Simulation summary

At the PBEsol level, rhombohedral Al$_4$Co$_2$Pt (No. 160) (R3m atomic arrangement with 75% mixed pairs) shows a density of states within about 0.4 eV of the Fermi energy of 0.454 states/eV per atom and an E$_{rel}$ (reference: R-3m ordering, 100% unlike pairs) of -18.60 meV per atom.

According to LDA, orthorhombic AgPSe (No. 62) has a density of states within about 0.4 eV of the Fermi energy of 0.146 states/eV per atom.